Mn-Co-Pt-Ga compound MnCoPtGa (F-43m), (110) face, slab thickness = 8.4 Å by PBEsol+DMFT => calculated electronic band gap 0.00 eV
Nb-Mo compound NbMo3 (Immm) by MACE-MPA-0 (machine-learned potential) => formation energy from the elements -0.08 eV per atom